r2SCAN+U run on tetragonal CaVO3 (space group P4mm) finished: largest atomic moment = 0.70 μB, magnetisation = 0.00 T, lead of parallel spins over the best other order = -54.1 meV per magnetic atom
PBE run on brownmillerite Sr2Fe2O5 (space group Ima2) finished: net moment = 0.00 μB/atom
r²SCAN run on half-Heusler NiZnSb finished: energy of formation = -0.24 eV/atom
r2SCAN+D4 run on monoclinic iodine pentoxide (I2O5) (space group C2/c) finished: density = 4.79 g/cm³; vs experiment: I2O5 (P21/c): density = 4.98 g/cm³ (298 K)